DFT results

Crystal	System	Method	Remark	Result
the reaction CH3C(C)(CH3)NH2* → CH3C(C)CH3* + NH2* on Ru(0001)	-	rev-vdW-DF2	not checked against measurements	surface reaction energy ΔE, each adsorbate in its own cell -0.39 eV
cleavage of hydrogen from surface-bound CH2NH, with CHNH and H both staying adsorbed, on NiSi2(111) terminated by silicon	-	r2SCAN+rVV10//rev-vdW-DF2	not checked against measurements	surface reaction energy ΔE, each adsorbate in its own cell 0.36 eV
fluorinated anatase TiO2(101), with 5.2 terminal F and 5.2 bridging F per nm²	etch step *TiF2 + HCl(g) → *TiF2-Cl + H (on 1 F) (HCl splitting its H-Cl bond), in-plane cell area of 1.16 nm²	HSE06-D3(BJ)//r2SCAN+rVV10	not checked against measurements; other bonds change too; the product isn't quite the equation's	product energy relative to the separated reactants -0.03 eV
otherwise hydrogen-terminated Si(001) 2x1 surface	reaction SiHCl(g) → SiHCl* (addition to dangling bonds; the Si atom bridges the two sites) at the two atoms of one dimer (bare Si and bare Si), surface supercell of 2.36 nm²	HSE06-D3(BJ)//r2SCAN+rVV10 with a CCSD(T) cluster correction	not checked against measurements	reaction energy from separated reactants to product -3.11 eV